Q: What does r²SCAN give for KYHg$_{2}$F$_{8}$ [Pmmm, no. 47]?
A: The computed least direct gap is 2.82 eV and the computed band gap with spin-orbit coupling is 2.66 eV.

Task: estimate the r²SCAN result for TiPd$_{2}$Zn$_{2}$In [P$\bar{3}$m1, no. 164].
Answer: net magnetic moment 0.00 μB per atom

Task: estimate the r2SCAN+U result for KNiP3O9 [R3].
Answer: effective density of valence states at 300 K 1.4e+21 per cm³, distance to the next valence band of its spin 0.00 eV and distance to the valence top of the other spin 0.01 eV

Task: estimate the r2SCAN+rVV10 result for Rb$_{3}$Pb$_{2}$CeS$_{6}$ [C2/m, no. 12].
Answer: unscreened plasma energy of free electrons 1.53 eV, least unscreened plasma energy over polarisations 0.29 eV, lowest plasmon 0.73 eV, width of clear window above plasmon 0.12 eV, sunlight absorbed by an opaque piece 79 % and daylight through a 10 nm film 71 %

Q: What does r²SCAN give for Sc$_{4}$Zr$_{3}$TaN$_{8}$ [R$\bar{3}$m, no. 166]?
A: The unscreened plasma energy of free electrons is 5.86 eV, the least unscreened plasma energy over polarisations is 5.13 eV, the lowest plasmon is 2.56 eV, the width of clear window above plasmon is 0.13 eV, the plasmonic quality −ε1/ε2 at 633 nm is 3.8 and the sunlight absorbed by an opaque piece is 27 %.

Task: estimate the r2SCAN+U result for MgTiW(PO$_{4}$)$_{3}$ [Cc, no. 9].
Answer: electron mass (at 2° from the normal to the bc plane) 3.4 m_e and electron mass (along b) 30 m_e

Task: estimate the r²SCAN result for Ba$_{2}$NiAsN [P4/mmm, no. 123].
Answer: formation energy -0.81 eV per atom

Task: estimate the r²SCAN result for Sc$_{3}$AsS$_{2}$ [Immm, no. 71].
Answer: elastic constant (C44) 45.1 GPa, elastic constant (C55) 97.3 GPa and elastic constant (C66) 46.0 GPa

Task: estimate the r2SCAN+U result for La$_{3}$YFe$_{4}$O$_{12}$ [Pm, no. 6].
Answer: largest spin moment within a sphere 3.93 μB, mean spin splitting in the top 1 eV of filled states 0.012 eV, mean spin splitting in the bottom 1 eV of empty states 0.005 eV and best other order less best altermagnet 30 meV per magnetic atom

Q: What does r²SCAN give for Sr$_{4}$Sn$_{4}$O$_{11}$ [P1, no. 1]?
A: The mean electron effective mass is 0.72 electron masses.

Task: estimate the r2SCAN+rVV10 result for thallium cyanamide [P$\bar{1}$, no. 2].
Answer: electron mass within layers 0.60 m_e, electron density of states mass 1.2 m_e, effective density of conduction states at 300 K 3.2e+19 per cm³, distance to the next conduction band 0.24 eV, hole mass 0.72 m_e and hole mass within layers 0.70 m_e

Task: estimate the r²SCAN result for K$_{2}$SrVB$_{5}$O$_{12}$ [P2$_{1}$, no. 4].
Answer: quadrupole coupling size (V) 3.49 MHz and highest NQR line (V) 0.685 MHz

Q: What does r²SCAN give for Sc$_{4}$W$_{2}$Ge$_{3}$C$_{3}$ [C2/c, no. 15]?
A: The states at Fermi level with spin-orbit coupling is 0.28 per eV per atom.

Task: estimate the r²SCAN result for La$_{6}$RuGe$_{2}$ [P$\bar{6}$2m, no. 189].
Answer: plasma frequency 1.92 eV, rms Fermi velocity 2.30 ×10⁵ m/s, resistivity times mean free path 33.1 ×10⁻¹⁶ Ω m², lowest plasma frequency 1.87 eV, highest plasma frequency 2.00 eV and resistivity times mean free path along best axis 31.4 ×10⁻¹⁶ Ω m²

Q: What does r²SCAN give for Ca$_{3}$YS$_{4}$ [Pmmm, no. 47]?
A: The interband ε2 (3 eV) is 0.14 and the interband ε2 (5 eV) is 4.2.

Task: estimate the r²SCAN result for PmCuOS [P4/nmm].
Answer: electrons per atom (filled shells, Pm 5d) 1.4, band centre from the valence band top (filled shells, Pm 5d) -4.05 eV, electrons per atom (filled shells, Cu 3d) 9.8, band centre from the valence band top (filled shells, Cu 3d) -2.08 eV, electrons per atom (filled shells, O 2p) 4.8 and band centre from the valence band top (filled shells, O 2p) -3.53 eV

Task: estimate the r2SCAN+rVV10 result for Li2Pb3ThTe6 [C2/m].
Answer: energy above hull 22 meV/atom, cohesive energy 3.70 eV/atom, density 7.06 g/cm³ and formation energy with spin-orbit coupling -0.823 eV/atom

Task: estimate the r²SCAN result for MnCu5Au2 [I4/mmm].
Answer: volume 13.5 Å³ per atom

Task: estimate the r²SCAN result for Ca3Pd4Sn4 [Immm].
Answer: colour CIELAB (L*) 76, colour CIELAB (a*) 4, colour CIELAB (b*) 7 and colour CIELAB (C*) 8

Q: What does HSE06 give for yttrium sulfide fluoride [C2/m, no. 12]?
A: The computed band gap is 3.93 eV.

Q: What does r2SCAN + SOC give for Cs$_{3}$Tl(SeO$_{3}$)$_{2}$ [P$\bar{3}$m1, no. 164]?
A: The valence spin splitting is 0.00 meV, the valence spin splitting coefficient α is 0.00 eV Å, the conduction split off energy is 0.66 eV, the conduction spin splitting is 0.00 meV and the conduction spin splitting coefficient α is 0.00 eV Å.

Task: estimate the r²SCAN result for GdNiSi$_{2}$ [Cmcm, no. 63].
Answer: formation energy -0.85 eV per atom

Q: What does r²SCAN give for Sc$_{2}$Co$_{3}$Ge$_{5}$ [C2/c, no. 15]?
A: The nearest neighbours (Co–Ge) is 2.25 Å and the nearest neighbours (Sc–Ge) is 2.83 Å.

Q: What does r2SCAN+U give for Mg30SnVO32 [P4/mmm]?
A: The sizes of spin moments (with spin-orbit coupling, V) is 2.23 μB and the net spin moment (with spin-orbit coupling) is 3.00 μB per formula unit.